DFT results

CrNi5 (P4/mmm) by MACE-MPA-0 (machine-learned potential) → elastic tensor component C44 130.3 GPa, Poisson's ratio νH in the Hill approximation 0.305, polycrystalline longitudinal sound velocity 6.232 km s⁻¹, shear sound speed (polycrystalline) 3.299 km s⁻¹, Debye temperature (elastic) 494.2 K
tetragonal MoWTiTa (P4mm) by PET-OMat-S (machine-learned potential) → elastic tensor component C44 17.18 GPa, Poisson's ratio νH in the Hill approximation 0.430, polycrystalline longitudinal sound velocity 4.269 km s⁻¹, shear sound speed (polycrystalline) 1.499 km s⁻¹, Debye temperature (elastic) 199.3 K
trigonal In₂Ni₂Sb (P3̄m1) by HSE06 hybrid DFT → elastic tensor component C44 34.13 GPa, Poisson's ratio νH in the Hill approximation 0.363, polycrystalline longitudinal sound velocity 4.039 km s⁻¹, shear sound speed (polycrystalline) 1.871 km s⁻¹, Debye temperature (elastic) 239.7 K
CsTlSnF6 (P312) by PET-MAD-S 1.6 (machine-learned potential) → elastic tensor component C44 8.22 GPa, Poisson's ratio νH in the Hill approximation 0.351, polycrystalline longitudinal sound velocity 2.308 km s⁻¹, shear sound speed (polycrystalline) 1.107 km s⁻¹, Debye temperature (elastic) 129.6 K
cubic NiZnNbMg (F4̄3m) by GGA-PBEsol → elastic tensor component C44 80.17 GPa, Drude ħω_p (rms average over x, y and z) 3.912 eV, direction-averaged resistivity scaling figure of merit (ρ0λ) 11.85 10⁻¹⁶ Ω m², Poisson's ratio νH in the Hill approximation 0.321, polycrystalline longitudinal sound velocity 5.519 km s⁻¹, shear sound speed (polycrystalline) 2.833 km s⁻¹
hexagonal BeMg₃O₄ (P6₃mc) by PET-OMAD-S (machine-learned potential) → elastic tensor component C44 67.09 GPa, max. Γ phonon freq. (computed cell) 739.1 1/cm, ΔE_mix vs. P63mc BeO and P63mc MgO 56.75 meV/atom, Poisson's ratio νH in the Hill approximation 0.317, polycrystalline longitudinal sound velocity 8.545 km s⁻¹, shear sound speed (polycrystalline) 4.421 km s⁻¹
trigonal InLiAs (P3̄m1) by PET-OMat-S (machine-learned potential) → elastic tensor component C44 22.56 GPa, Poisson's ratio νH in the Hill approximation 0.237, polycrystalline longitudinal sound velocity 3.912 km s⁻¹, shear sound speed (polycrystalline) 2.296 km s⁻¹, Debye temperature (elastic) 264.3 K
BeOsPb (I4mm) by GGA-PBEsol → elastic tensor component C44 71.29 GPa, Poisson's ratio νH in the Hill approximation 0.240, polycrystalline longitudinal sound velocity 4.153 km s⁻¹, shear sound speed (polycrystalline) 2.428 km s⁻¹, Debye temperature (elastic) 320.5 K
tetragonal AlHg₂CuSe₄ (I4̄2m) by PET-OMat-S (machine-learned potential) → elastic tensor component C44 27.83 GPa, Poisson's ratio νH in the Hill approximation 0.330, polycrystalline longitudinal sound velocity 3.458 km s⁻¹, shear sound speed (polycrystalline) 1.741 km s⁻¹, Debye temperature (elastic) 195.8 K
tetragonal CuAlBaAs₂ (I4̄m2) by PET-OMAD-S (machine-learned potential) → elastic tensor component C44 20.60 GPa, Poisson's ratio νH in the Hill approximation 0.301, polycrystalline longitudinal sound velocity 4.013 km s⁻¹, shear sound speed (polycrystalline) 2.141 km s⁻¹, Debye temperature (elastic) 256.3 K
tetragonal Sn₂PdAg (P4/mmm) by HSE06 hybrid DFT → elastic tensor component C44 -21.91 GPa
rhombohedral ZnCdMg₂O₄ (R3m) by PET-OMAD-S (machine-learned potential) → elastic tensor component C44 75.44 GPa, Poisson's ratio νH in the Hill approximation 0.277, polycrystalline longitudinal sound velocity 6.698 km s⁻¹, shear sound speed (polycrystalline) 3.720 km s⁻¹, Debye temperature (elastic) 566.4 K
trigonal SnZnAu₂Mg (P3m1) by GGA-PBEsol → elastic tensor component C44 11.80 GPa, Poisson's ratio νH in the Hill approximation 0.385, polycrystalline longitudinal sound velocity 3.272 km s⁻¹, shear sound speed (polycrystalline) 1.417 km s⁻¹, Debye temperature (elastic) 176.8 K
rhombohedral CsBa₂NaCl₆ (R3) by PET-MAD-S 1.6+D3(BJ) (machine-learned potential) → elastic tensor component C44 7.01 GPa, Poisson's ratio νH in the Hill approximation 0.370, polycrystalline longitudinal sound velocity 2.965 km s⁻¹, shear sound speed (polycrystalline) 1.347 km s⁻¹, Debye temperature (elastic) 137.2 K
Li3PSe4 (P-43m) by GGA-PBEsol → elastic tensor component C44 2.65 GPa, Poisson's ratio νH in the Hill approximation 0.292, polycrystalline longitudinal sound velocity 2.452 km s⁻¹, shear sound speed (polycrystalline) 1.328 km s⁻¹, Debye temperature (elastic) 141.6 K
tetragonal GaTlCu₂Se₄ (I4̄2m) by MACE-MPA-0+D3(BJ) (machine-learned potential) → elastic tensor component C44 24.98 GPa, Poisson's ratio νH in the Hill approximation 0.362, polycrystalline longitudinal sound velocity 3.612 km s⁻¹, shear sound speed (polycrystalline) 1.680 km s⁻¹, Debye temperature (elastic) 196.7 K
rhombohedral BiAl₂LiO₆ (R3) by GGA-PBEsol → elastic tensor component C44 78.26 GPa, max. Γ phonon freq. (computed cell) 689.6 1/cm, Poisson's ratio νH in the Hill approximation 0.260, polycrystalline longitudinal sound velocity 6.634 km s⁻¹, shear sound speed (polycrystalline) 3.780 km s⁻¹, Debye temperature (elastic) 580.7 K
tetragonal AlFe₂Ge (P4/mmm) by PET-OMat-S (machine-learned potential) → elastic tensor component C44 100.1 GPa, Poisson's ratio νH in the Hill approximation 0.279, polycrystalline longitudinal sound velocity 6.308 km s⁻¹, shear sound speed (polycrystalline) 3.493 km s⁻¹, Debye temperature (elastic) 509.8 K
hexagonal Nb₂MoN₃ (P6₃/mmc) by MACE-MPA-0 (machine-learned potential) → elastic tensor component C44 108.2 GPa, Poisson's ratio νH in the Hill approximation 0.325, polycrystalline longitudinal sound velocity 7.653 km s⁻¹, shear sound speed (polycrystalline) 3.894 km s⁻¹, Debye temperature (elastic) 590.6 K
HfWCS (P-6m2) by PET-MAD-S 1.6 (machine-learned potential) → elastic tensor component C44 107.6 GPa, Poisson's ratio νH in the Hill approximation 0.291, polycrystalline longitudinal sound velocity 4.827 km s⁻¹, shear sound speed (polycrystalline) 2.622 km s⁻¹, Debye temperature (elastic) 362.1 K
tetragonal Mo₂Hf₂C₃ (I4/mmm) by SevenNet-0 (machine-learned potential) → elastic tensor component C44 61.63 GPa, Poisson's ratio νH in the Hill approximation 0.331, polycrystalline longitudinal sound velocity 5.580 km s⁻¹, shear sound speed (polycrystalline) 2.806 km s⁻¹, Debye temperature (elastic) 402.2 K
gray As (R3̄m) by GGA-PBEsol → elastic tensor component C44 50.89 GPa, Poisson's ratio νH in the Hill approximation 0.221, polycrystalline longitudinal sound velocity 4.264 km s⁻¹, shear sound speed (polycrystalline) 2.553 km s⁻¹, Debye temperature (elastic) 305.3 K [observed: C44 = 22.6 GPa (α-As), Debye temperature = 282 K (rhombohedral)]
trigonal In₂CaSi₂ (P3̄m1) by PET-OMAD-S (machine-learned potential) → elastic tensor component C44 23.26 GPa, Poisson's ratio νH in the Hill approximation 0.270, polycrystalline longitudinal sound velocity 4.330 km s⁻¹, shear sound speed (polycrystalline) 2.431 km s⁻¹, Debye temperature (elastic) 280.3 K
Pd3Sn2S2 (R-3m) by PET-OMat-S (machine-learned potential) → elastic tensor component C44 31.67 GPa, Poisson's ratio νH in the Hill approximation 0.323, polycrystalline longitudinal sound velocity 3.735 km s⁻¹, shear sound speed (polycrystalline) 1.911 km s⁻¹, Debye temperature (elastic) 235.1 K